Computed values

Crystal & Space group & System & Functional & Remark & Result \\
\hline
orthorhombic Ge2 La1 Mn2 N1 & Cmmm, No. 65 & -2% isotropic strain within the (001) plane & HSE03 & - & atomic volume 16 Å^3/atom \\
tetragonal Cu1 Pd2 Ta1 & I4/mmm, No. 139 & - & PBEsol & - & density of electronic states g(E) within roughly 0.2 eV on either side of the Fermi level 0.504 states/eV per atom; Fermi velocity averaged over the Fermi surface 2.810 10⁵ m/s; G_VRH 80.90 GPa; E_Hill 216.8 GPa; single-crystal elastic constant C11 274.9 GPa; single-crystal elastic constant C12 218.0 GPa \\
Mo2RhAl & Pmmm & - & PBEsol+DMFT & - & largest local d moment surviving at long times in the paramagnet 0.087 Bohr magnetons; largest instantaneous d-shell moment m_inst 1.756 Bohr magnetons; quasiparticle mass enhancement factor m*/mb 1.134 \\
tetragonal Ge2 Si3 Sn1 & I-4m2, No. 119 & - & r2SCAN & - & theoretical minimum direct energy gap 0.407 eV \\
rhombohedral Bi1 Lu2 O6 Y1 & R3, No. 146 & lattice fixed to that of Lu2BiSbO6 & rev-vdW-DF2 & - & theoretical band-gap energy 3.4 eV \\
tetragonal Al4 Ir3 Pt1 & P4/mmm, No. 123 & - & PBEsol & without LO-TO splitting & maximum zone-center phonon frequency (no LO-TO splitting) 429 1/cm \\
rhombohedral Cd3 Mg2 S1 Se4 & R3m, No. 160 & +1.5% biaxial strain parallel to (0001), zero out-of-plane strain & r2SCAN & without LO-TO splitting & maximum zone-center phonon frequency (no LO-TO splitting) 321 1/cm \\
orthorhombic Ni1 Si2 Y2 Zn1 & Pmm2, No. 25 & pressurized to 7.5 GPa & PET-OMat-S (machine-learned potential) & doubtful: it relaxed to a cell whose proportions differ from the given one's by over 8% & atomic volume 17 Å^3/atom \\
cubic Au2 Hf1 In1 & Fm-3m, No. 225 & - & AM05 & - & density of electronic states g(E) within roughly 0.2 eV on either side of the Fermi level 0.312 states/eV per atom \\
CuInSe2 & P-4m2 & - & PET-OMAD-S (machine-learned potential) & - & energy difference ΔE with respect to the I-42d phase 0.9 meV/atom \\
L12 Pt3Ag & Pm-3m & +2% uniaxial strain along [110], other dimensions held & MN12-L & - & density of electronic states g(E) within roughly 0.2 eV on either side of the Fermi level 0.883 states/eV per atom; Fermi velocity averaged over the Fermi surface 4.336 10⁵ m/s \\
trigonal Ge2 O6 Zr1 & P-31m, No. 162 & - & LDA & - & lowest optical phonon frequency at Γ (imaginary shown as negative) 179.4 1/cm \\